| crystal | case | theory | remark | result |
|---|---|---|---|---|
| O vacancy with 2 added H atoms near the amorphous Al2O3/amorphous InGa3Zn2O8 interface | depth in a-Al2O3 = 5.2 Å, relative to interface 1 | TASK | one site in one model; the passivant doesn't stay bonded at the defect; the same calculation in HSE06 missed its lab check | E(+4/+2) − EV, with EV of amorphous InGa3Zn2O8 1.41 eV |
| hydrogen interstitial close to the amorphous HfO2/amorphous InGa3Zn2O8 interface | site in a-HfO2 at 3.8 Å from interface no. 2, bound to 1 O in the +1 state and to 3 Hf in the -1 state | r2SCAN | one site in one model; a metastable level in HSE06; includes a wider rearrangement of the stack; the same calculation in HSE06 missed its lab check | E(0/-1) − EV, with EV of amorphous InGa3Zn2O8 1.10 eV |